First-principles data

compound, symmetry, case, theory, remark, result
gas-phase reaction CH3CH(CH3)NCCHNC(CH3)CH3 → CH3C(CH3)NCHCNH + CH3CHCH2, -, -, r2SCAN+rVV10//PBE0-D3(BJ), not checked against measurements, Δ_rH(298 K) 92.6 kJ/mol
He + F system (two neutral atoms in free space), -, minimum-energy electronic state among those found, scalar-relativistic r2SCAN, -, energy of the second-lowest electron configuration found relative to the lowest at r = 1.6 Å 0.77 eV; energy of the second-lowest electron configuration found relative to the lowest at r = 1.8 Å 0.36 eV; energy of the second-lowest electron configuration found relative to the lowest at r = 2 Å 0.17 eV; energy of the second-lowest electron configuration found relative to the lowest at r = 2.2 Å 0.08 eV
ZrN, Fm-3m, "Mo migration by the vacancy mechanism, on Zr's site, paired with a vacancy of Zr", optB86b-vdW on r2SCAN geometries, not checked against measurements; activation energies built on it missed their lab check, "3D migration barrier 4.01 eV; maximum saddle-point energy of the dopant-moving jumps, with the lowest dopant–vacancy pair as zero 4.01 eV"
amorphous form of Ga2O3, -, "Ga atom (bonded to 4 O at 1.83 to 1.86 Å), no defects, quench #1", r2SCAN with semicore states, such values missed their lab check; a learned potential made the glass, nuclear quadrupole coupling constant C_Q of ⁷¹Ga -18.6 MHz
cyclo[CH(CH2CH3)CH2CH2CH2CH2]* → cyclo[C(CH2CH3)CH2CH2CH2CH2]* + H* on Rh(111), -, -, harmonic transition-state theory on RPBE//rev-vdW-DF2, "the reactant is unbound in this method, so this means little", "200 °C forward rate constant, log10(k/s⁻¹) 0.2; 300 °C forward rate constant, log10(k/s⁻¹) 2.3; 400 °C forward rate constant, log10(k/s⁻¹) 3.8"
TaN(001)–amorphous Al2O3–TaN(001) junction with O added at an areal density of 4.8 nm⁻², -, Al atom (bonded to 5 O at 1.74 to 2.14 Å; 5.4 Å into the amorphous Al2O3 from the electrode's outer plane) in a stack, r2SCAN ΔSCF, "atoms' shifts narrowly missed their lab check; one small model of the interface; the stack has a lower, rebuilt form; the shift's zero is unsure by a few tenths of an eV; the frozen core made Al's shifts 12% off in test molecules", Al 2p core-level shift with respect to the mean binding energy in a-Al2O3 3–5.5 Å from the metal 0.64 eV
gas-phase dissociation MoH4⁺ (rearranged) → MoH3⁺ (rearranged) + H, -, -, ωB97M-V//ωB97X-D3(BJ), not checked against measurements, 0 K dissociation energy 2.03 eV
a-Si3N4 with an areal density of 4.3 per nm² for NH2 and 4.3 per nm² for NH, -, "reaction N-H* + WCl5 → N-WCl4* + HCl at a full inhibitor layer of acetylacetone (enol) (bound by Hacac + NH2* → C5H7O2* + NH3; 3.4 per nm²), less one molecule per cell,, 1.16 nm² supercell", optB88-vdW//r2SCAN+rVV10, not checked against measurements; its edge-sharing tetrahedra may be unusually reactive; one patch of a glass that a learned potential made; the slab has a lower form, energy of the separated products relative to the separated reactants -0.50 eV
bare W(110), -, "reaction MoCl5 → MoCl4* + Cl* at a full inhibitor layer of acetylacetone (enol) (bound by Hacac → C5H7O2* + ½ H2; 2.7 per nm²), 1.48 nm² cell, gas at 10 Pa", transition-state theory on optB88-vdW//r2SCAN+rVV10, "not checked against measurements; an unconfirmed saddle; other bonds change too; the inhibitors move aside, over an unknown barrier; the product can fall back, so it assumes a further step that takes 1 s; with estimated vibrations", "log10 of the site-normalised net rate (s⁻¹) at 250 °C, parallel reactions not considered -3.7; log10 of the site-normalised net rate (s⁻¹) at 400 °C, parallel reactions not considered -6.0; log10 of the site-normalised net rate (s⁻¹) at 550 °C, parallel reactions not considered -7.4"
bare Ru(0001) slab, -, "inhibitor layer of 1,3-diisopropylimidazol-2-ylidene (bound by IiPr → C9H15N2* + ½ H2), 1.57 nm² supercell", rev-vdW-DF2//r2SCAN+rVV10, r2SCAN+rVV10 missed its lab check on layers' densities and losses, "differential adsorption reaction energy per molecule, 0 → 0.6 molecules/nm² (negative = exothermic) -2.40 eV; differential adsorption reaction energy per molecule, 0.6 → 1.3 molecules/nm² (negative = exothermic) -2.01 eV; differential adsorption reaction energy per molecule, 1.3 → 1.9 molecules/nm² (negative = exothermic) -1.07 eV"
a-InGaZnO4 model prepared by cooling at 3 K/ps, -, "Ga atom (with a share of the trapped electrons; neighbours O at 1.85, 1.86 and 1.95 Å; nearest metal In at 2.62 Å; 1.54 Å from the defect) at an O vacancy (charge 0; the missing O was bonded to 2 In and 1 Ga; nearest metals Ga at 1.5 Å, In at 1.8 Å, In at 2.4 Å, Zn at 3.2 Å and Zn at 3.2 Å)", LAK ΔSCF on r2SCAN geometries, not checked against measurements; a learned potential made the glass, ΔE_B(Ga 2p) with respect to the pristine-film Ga average -0.38 eV
an O vacancy holding one H in amorphous Ga-Zn oxide (Ga:Zn = 1:5), -, "charge +1, with H bonded to Zn at 1.62 Å, Zn at 1.68 Å, and 2.57 Å from the nearest O", DFT-r2SCAN, a learned potential made the glass; this method's wavenumbers just missed their lab check, largest harmonic wavenumber of the hydrogen vibrations 1819 cm^-1; Bader net charge on hydrogen -0.41 e